HfTa2C [Cmmm] (uniaxial strain ∥ [100]: +2%) was studied in r2SCAN, where its distance from tantalum to the furthest atom in its first coordination sphere equals 2.137 Å and its avg. transverse strain εT equals -0.392 %. Within r2SCAN, TiTa3B4 [Pmm2] (uniaxial strain ∥ [001]: -1.2%) is found to have a distance from tantalum to the furthest atom in its first coordination sphere of 2.554 Å and an avg. transverse strain εT of 0.227 %. Within HSE06, LaTaN2O [Fmmm] (+1.5% biaxial strain in the (001) plane) is found to have a distance from tantalum to the furthest atom in its first coordination sphere of 2.083 Å and a (001) out-of-plane strain of -0.817 %. Zr2CrWTa4C8 [P-1] ((001) biaxial strain, ε = +1.5%) was studied in r2SCAN, where its distance from tantalum to the furthest atom in its first coordination sphere equals 2.307 Å and its (001) out-of-plane strain equals -0.842 %. Within r2SCAN, TaV2Si6 [C222] ((001) biaxial strain, ε = +3%) is found to have a distance from tantalum to the furthest atom in its first coordination sphere of 2.791 Å and a (001) out-of-plane strain of -0.949 %. Ta5NbS8 [Pm] (at 1.5 GPa) was studied in r2SCAN, where its distance from tantalum to the furthest atom in its first coordination sphere equals 2.844 Å and its (V − V0)/V0 equals -1.530 %. Within r2SCAN, Ta5Nb4 [Fmmm] (-2.25% uniaxial strain along [010]) is found to have a distance from tantalum to the furthest atom in its first coordination sphere of 2.877 Å. Within r2SCAN, Ta3W3Mo2 [Immm] is found to have a distance from tantalum to the furthest atom in its first coordination sphere of 2.824 Å.